formula & theory & magnitude of the barrier-layer strain ε$_b$ [%] \\
\hline
AlGaSb$_2$ strained by −1% and capped with AlSb, cation layer first & PBEsol & 1.37 \\
Ga$_2$In$_2$PAs$_3$ strained by +0% and capped with MgZn$_2$CdSe$_4$, cation layer first & PBEsol & 0.0279 \\